With SCAN, we obtain for In3Ga2Al3N8 [Pm] an average electron effective mass of 0.19 mₑ.
Calculations on HfRu5N6 [P-6m2] with MACE-MPA-0 (machine-learned potential) (remark: doubtful: it relaxed to a cell whose proportions differ from the given one's by over 8%; without LO-TO splitting) yield a highest phonon wavenumber at q = 0 (without LO–TO splitting) of 871 1/cm.
With DFT (LDA), we obtain for MgSc4CdAl2 [R-3m] a C33 of 186.7 GPa and a C44 of 39.90 GPa.
Calculations on Ge2Sb2O5 [P-3m1] with DFT (LDA) yield a cell volume per atom of 14.0 A^3/atom.
With EAM (force field), we obtain for Fe3Pd2 [I4/mmm] (remark: without LO-TO splitting) a highest phonon wavenumber at q = 0 (without LO–TO splitting) of 270 1/cm.
With HSE06@PBE, we obtain for double perovskite Ba2ZnMoO6 a calculated smallest direct gap of 4.087 eV.
With DFT-PBEsol, we obtain for InGaAl4N6 [P3m1] an a-axis length of 3.185 Å, a lattice parameter c of 15.57 Å, a D_calc of 4.570 g/cc and a ⟨d_NN⟩ of 1.914 Å.
With DFT-PBEsol, we obtain for SnSi11 [C222] (at 12 GPa) an electronic density of states near the Fermi level (within about 0.4 eV) of 0.348 states/eV per atom.
Calculations on TiNbAl6 [C2/m] (-3.6% biaxial strain in the (100) plane) with DFT-PBEsol yield an a-axis length of 9.449 Å, a lattice parameter b of 3.681 Å, a lattice parameter c of 7.369 Å, a D_calc of 4.261 g/cc, a ⟨d_NN⟩ of 2.598 Å and a shortest Al nearest-neighbour distance of 2.584 Å.
Calculations on PbAl2TiO6 [I-42m] with GW (G0W0@PBE) (remark: doubtful: the step to a band edge, which was taken from another method's bands, may not hold here) yield a calculated smallest direct gap of 2.747 eV.
Calculations on Sr2ZrPbO6 [Fm-3m] with MACE-MPA-0 (machine-learned potential) yield a cell volume per atom of 15.2 A^3/atom.
Calculations on CaCuOS [Pmmm] with PBE+U (remark: doubtful) yield an electronic density of states near the Fermi level (within about 0.2 eV) of 0.256 states/eV per atom.